AsTaO4 [Cmmm], P-1 before relaxation by SCAN (remark: doubtful: it includes the strain energy of another functional's geometry) -> ΔE relative to Cmmm -0.16 meV per atom
CuPt [Pm-3m] by r2SCAN (remark: doubtful: it includes the strain energy of another functional's geometry) -> ΔE relative to Cmmm -15.13 meV per atom
B2 WMo [Pm-3m] by PET-OMat-S (machine-learned potential) -> ΔE relative to Cmmm -12.32 meV per atom
MnW [R-3m] by r2SCAN (remark: not the ground state; doubtful: it includes the strain energy of another functional's geometry) -> ΔE relative to Cmmm 228.4 meV per atom
AlAg [R-3m], starting from the CuPt-type structure by PET-MAD-S 1.6 (machine-learned potential) -> ΔE relative to Cmmm -56.44 meV per atom
FeRu [R-3m] by LAK (remark: not the ground state; doubtful: it includes the strain energy of another functional's geometry) -> ΔE relative to Cmmm 176.5 meV per atom
potassium tetrafluoroargentate(II) (K2AgF4) [C2/m] by LDA (remark: doubtful: it includes the strain energy of another functional's geometry) -> ΔE relative to Cmmm -82.54 meV per atom
Nb2S5 [Pbam] by LDA (remark: doubtful: it includes the strain energy of another functional's geometry) -> ΔE relative to Cmmm 31.51 meV per atom
FeCo [R-3m] by PBE+rVV10L (remark: doubtful: it includes the strain energy of another functional's geometry) -> ΔE relative to Cmmm 34.91 meV per atom
MoAg [Pm-3m] by MACE-MPA-0 (machine-learned potential) -> ΔE relative to Cmmm 461.4 meV per atom
TaW [R-3m] by WC (remark: doubtful: it includes the strain energy of another functional's geometry) -> ΔE relative to Cmmm 400.9 meV per atom
bismuth tantalate (BiTaO4) [I4_1/amd] by TPSS (remark: doubtful: it includes the strain energy of another functional's geometry) -> ΔE relative to Cmmm -0.96 meV per atom
CoAg [Pm-3m] by LDA (remark: doubtful: it includes the strain energy of another functional's geometry) -> ΔE relative to Cmmm 30.51 meV per atom
Ta2O5 [I4/mmm] by PBE -> ΔE relative to Cmmm 116.1 meV per atom
Fe3Mn [P4/mmm] by rSCAN (remark: doubtful: it includes the strain energy of another functional's geometry) -> ΔE relative to Cmmm -455.4 meV per atom
HfSi [Cmmm], started as Amm2 by PET-MAD-S 1.6 (machine-learned potential) -> ΔE relative to Cmmm 0.39 meV per atom